{"compound": "rubidium tin hydride (RbSnH)", "space_group": "P2_1/m, no. 11", "method": "r2SCAN+rVV10", "exfoliation energy normalised by in-plane area [meV/Å^2]": 20.9, "energy of exfoliation [meV atom⁻¹]": 90, "single-layer ionisation potential [eV]": 2.45}
{"compound": "NiPtCl6", "space_group": "P-31c", "method": "r2SCAN+U+rVV10", "exfoliation energy normalised by in-plane area [meV/Å^2]": 14.1, "energy of exfoliation [meV atom⁻¹]": 55, "single-layer ionisation potential [eV]": 7.76}
{"compound": "CsPCl4", "space_group": "C2/m, no. 12", "method": "r2SCAN+rVV10", "exfoliation energy normalised by in-plane area [meV/Å^2]": 6.0, "energy of exfoliation [meV atom⁻¹]": 19, "E_exf (lower-energy stacking) [meV/Å^2]": 8.8, "single-layer ionisation potential [eV]": 6.37}
{"compound": "PaS2I", "space_group": "Pmmn, no. 59", "method": "r2SCAN+rVV10", "exfoliation energy normalised by in-plane area [meV/Å^2]": 18.7, "energy of exfoliation [meV atom⁻¹]": 65, "single-layer ionisation potential [eV]": 6.79}
{"compound": "Ta3TeI3Br4", "space_group": "P3m1, no. 156", "method": "r2SCAN+rVV10", "exfoliation energy normalised by in-plane area [meV/Å^2]": 15.3, "energy of exfoliation [meV atom⁻¹]": 66, "E_exf (lower-energy stacking) [meV/Å^2]": 15.6}
{"compound": "MnIn2Se2S2", "space_group": "R3m, no. 160", "method": "r2SCAN+rVV10", "exfoliation energy normalised by in-plane area [meV/Å^2]": 33.6, "energy of exfoliation [meV atom⁻¹]": 66, "E_exf (lower-energy stacking) [meV/Å^2]": 35.8, "monolayer density of states at the Fermi level [per eV per atom]": 0.23, "valence–conduction band overlap in the monolayer [eV]": 0.31}
{"compound": "Al2P2Se6", "space_group": "R3, no. 146", "method": "r2SCAN+rVV10", "exfoliation energy normalised by in-plane area [meV/Å^2]": 17.8, "energy of exfoliation [meV atom⁻¹]": 64, "E_exf (lower-energy stacking) [meV/Å^2]": 20.0, "vacuum level shift ΔE_vac across the layer [eV]": 0.45}
{"compound": "GaTe", "space_group": "C2/m", "method": "r2SCAN+rVV10", "exfoliation energy normalised by in-plane area [meV/Å^2]": 14.6, "energy of exfoliation [meV atom⁻¹]": 59, "single-layer ionisation potential [eV]": 5.23, "electron affinity E_EA of the free-standing monolayer [eV]": 3.40}
{"compound": "tantalum molybdenum selenide (TaMo4Se10)", "space_group": "P1, no. 1", "method": "r2SCAN+rVV10", "exfoliation energy normalised by in-plane area [meV/Å^2]": 25.3, "energy of exfoliation [meV atom⁻¹]": 82, "monolayer density of states at the Fermi level [per eV per atom]": 0.41, "work function W of the 2D sheet [eV]": 5.62, "geometric thickness of one layer (without vdW radii) [Å]": 3.34}
{"compound": "C6H8MnO4S2", "space_group": "P2_12_12, no. 18", "method": "r2SCAN+rVV10", "exfoliation energy normalised by in-plane area [meV/Å^2]": 19.2, "energy of exfoliation [meV atom⁻¹]": 23, "single-layer ionisation potential [eV]": 3.35, "electron affinity E_EA of the free-standing monolayer [eV]": 0.32}